Simulation summary

Compound & Symmetry & Case & Theory & Remark & Conduction-band effective mass [m₀] & experimental value \\
\hline
monoclinic GeMg2O4Pb & Cm & - & GGA-PBEsol & - & 1.36 & - \\
trigonal Pt2S3Se3Sn & P3m1 & - & LDA & - & 0.45 & - \\
monoclinic AlO4W & C2/m & - & r²SCAN & doubtful & 3.58 & - \\
RbNa2Li3P2 & R-3m & - & TASK & doubtful & 0.48 & - \\
rhombohedral AuLi3S2 & R32 & - & SG4 & - & 0.62 & - \\
orthorhombic AsB2GaN2 & Fmm2 & cell parameters taken from AlB2N2As & HSE & - & 0.33 & - \\
cubic FeLiNbSn & F-43m & - & MS2 & - & 0.44 & - \\
tetragonal Br5HfIIn2 & I4mm & - & rev-vdW-DF2 & - & 1.08 & - \\
rhombohedral LiLuS2 & R-3m & - & HSE & - & 0.42 & - \\
tetragonal Ba2GeSiSr2 & P-4m2 & - & HSE & doubtful & 0.98 & - \\
monoclinic I2Pb3SSe & Cm & - & GGA-PBEsol & - & 0.29 & - \\
triclinic C8H12S4 & P-1 & - & r²SCAN+D4 & doubtful & 2.59 & - \\
orthorhombic AlBN2 & Aem2 & - & rev-vdW-DF2 & - & 0.54 & - \\
rhombohedral BiCsS2 & R3m & - & LDA & - & 0.22 & - \\
4H-SZn & - & sheared by +5.4% between the [0001] and [1-100] axes & optB88-vdW & - & 0.16 & unstrained SZn (phase not stated): electron mass = 0.28 m_e (300 K) \\
davemaoite (CaO3Si) & Pm-3m & - & HSE & - & 0.37 & - \\
hexagonal LiO & - & ε_[1-100] = +1.5%, uniaxial & r²SCAN & - & 0.93 & - \\
InGa2BAs4 & P-4m2 & - & r²SCAN & - & 0.07 & - \\
Rb2SrSn2Se4 & C2/m & - & r²SCAN & - & 0.33 & - \\
trigonal Mg2S3Sc2Te2 & P-3m1 & - & rev-vdW-DF2 & - & 1.99 & - \\
CuH3NBr & P21 & - & GGA-PBEsol & - & 0.34 & - \\
benzene I (C6H6) & - & - & rVV10 & - & 1.64 & - \\
MgZnHg4S2Se4 & Cm & - & r²SCAN & - & 0.06 & - \\
hexagonal BaCaHP & P63mc & - & optB88-vdW & - & 1.27 & - \\